First-principles data

Task: estimate the DFT-PBEsol result for hexagonal TaSi2 (-1.5% [1-100] uniaxial strain).
Answer: DOS within ~0.2 eV of E_F 0.375 states/eV per atom, strain energy E_s 3.907 meV/atom and uniaxial stress (tension positive) -5.779 GPa

Q: What does PBE+D3(BJ) give for SnNbS2Se2 (P3m1)?
A: The DOS within ~0.2 eV of E_F is 0.527 states/eV per atom.

Task: estimate the DFT-PBEsol result for CoIr2NiSi4 (Pm) (at 12 GPa).
Answer: DOS within ~0.2 eV of E_F 0.398 states/eV per atom

Task: estimate the DFT-PBE result for the La-Cu-Al compound La2CuAl (P4/mmm) (-1% [001] uniaxial strain).
Answer: DOS within ~0.2 eV of E_F 0.873 states/eV per atom, average Fermi velocity 3.177 10⁵ m/s, strain energy E_s 0.430 meV/atom and uniaxial stress (tension positive) -0.461 GPa